Calculated properties

Calculations on a (510) slab of Hf5N2 [C2/c] with r2SCAN yield an electron work function of 4.0 eV. Calculations on a (010) slab of Ga13Nb5 [Cmmm] with r2SCAN yield an electron work function of 4.3 eV. With LDA, we obtain for the (112) surface of Ti5VRh6 [Immm] an electron work function of 4.5 eV. Calculations on a (130) slab of Ni2LaSi [Cmcm] (spin polarization neglected) with r2SCAN yield an electron work function of 3.8 eV. With r2SCAN+D4, we obtain for a (0001) slab of SbSe2 [R-3m] an electron work function of 5.4 eV. With r2SCAN, we obtain for a (021) slab of Hf5Ge4 [Pnma] an electron work function of 4.1 eV. Calculations on a (10-10) slab of SnZr3N2 [P6_3/mmc] with r2SCAN yield an electron work function of 3.0 eV. With PBEsol, we obtain for a (111) slab of B2 PdSc an electron work function of 3.5 eV.